DFT results

* LuO₃V (001) surface in Pnma, #62, slab thickness = 5.1 Å: HSE06 (remark: doubtful: it includes the strain energy of another functional's geometry) specific surface energy 1.51 J m-2
* CdO₂Zn (100) surface in Pna2₁, #33, slab thickness = 8.8 Å: MACE-MPA-0 (machine-learned potential) specific surface energy 0.71 J m-2
* AsF₅ORb₂ (100) surface in I4mm, #107, slab thickness = 11.8 Å: PBEsol specific surface energy 0.15 J m-2
* Fe2CoPtNi2 in P4mm, (110) surface, 3.6 Å film: HISS (remark: doubtful: it includes the strain energy of another functional's geometry) specific surface energy 1.56 J m-2
* Cs₂NaO₄V (010) surface in P2₁/m, #11, slab thickness = 6.1 Å: r²SCAN specific surface energy 0.30 J m-2
* Ca6PdBi2 in P-62m, (10-10) surface, 7.2 Å film: PET-OMat-S (machine-learned potential) specific surface energy 0.46 J m-2
* NaAlSe2 in I4/mcm, (100) surface, 7.5 Å film: SevenNet-l3i5 (machine-learned potential) specific surface energy 0.09 J m-2
* dilithium oxide (Li₂O) in P4₂/mnm, #136, (001) surface, slab thickness = 10.7 Å: SevenNet-0 (machine-learned potential) specific surface energy 1.04 J m-2
* CuIrZr (100) surface in Cmcm, #63, slab thickness = 4.2 Å: HSE06 (remark: doubtful: it includes the strain energy of another functional's geometry) specific surface energy 2.03 J m-2
* Ag₃Cu₂ (101) surface in P4/nmm, #129, slab thickness = 11.2 Å: AM05 (remark: doubtful: it includes the strain energy of another functional's geometry) specific surface energy 1.45 J m-2
* Cr₅MnTa₆ (001) surface in Immm, #71, slab thickness = 6.5 Å: rMS-RPBEl (remark: doubtful: it includes the strain energy of another functional's geometry) specific surface energy 2.91 J m-2
* Fe₄NiPt₃ (110) surface in P4/mmm, #123, slab thickness = 3.8 Å: HSE06 (remark: doubtful: it includes the strain energy of another functional's geometry) specific surface energy 2.03 J m-2
* In₂PdZr (110) surface in P4/mmm, #123, slab thickness = 6.8 Å: r2SCAN+D3(BJ) specific surface energy 1.50 J m-2
* TaMoO4 in Cmmm, (100) surface, 13.9 Å film: PBEsol specific surface energy 0.98 J m-2
* ILaNiO₆ (112̄0) surface in P312, #149, slab thickness = 7.8 Å: r2SCAN+rVV10 (remark: doubtful: it includes the strain energy of another functional's geometry) specific surface energy 1.38 J m-2
* Ir₂Mg₂Si (100) surface in P4/mbm, #127, slab thickness = 6.1 Å: TM (remark: doubtful: it includes the strain energy of another functional's geometry) specific surface energy 2.20 J m-2
* Hg₂S₃Zn (010) surface in Cmc2₁, #36, slab thickness = 3.5 Å: rMS-RPBEl (remark: doubtful: it includes the strain energy of another functional's geometry) specific surface energy 0.06 J m-2
* AlMgY (101̄0) surface in P6̄2m, #189, slab thickness = 12.6 Å: PET-OMAD-S (machine-learned potential) specific surface energy 1.32 J m-2
* Mg3YCu3 in P63/m, (0001) surface, 6.5 Å film: LDA (remark: doubtful: it includes the strain energy of another functional's geometry) specific surface energy 1.37 J m-2
* Au₂Bi₂Sn (010) surface in P2₁/m, #11, slab thickness = 6.5 Å: SevenNet-l3i5 (machine-learned potential) specific surface energy 0.26 J m-2
* InRu₃Sc₂ (100) surface in Cmmm, #65, slab thickness = 8.8 Å: PBEsol specific surface energy 2.06 J m-2
* N₅Sn₂Ti₃ (100) surface in C2/m, #12, slab thickness = 5.0 Å: r²SCAN (remark: doubtful: it includes the strain energy of another functional's geometry) specific surface energy 0.03 J m-2
* silver(I) tellurite (Ag₂TeO₃) in P2₁/c, #14, (001) surface, slab thickness = 10.8 Å: MS1 (remark: doubtful: it includes the strain energy of another functional's geometry) specific surface energy 0.25 J m-2
* MnNbO4 in I-4m2, (100) surface, 3.9 Å film: PET-OMat-S (machine-learned potential) specific surface energy 0.29 J m-2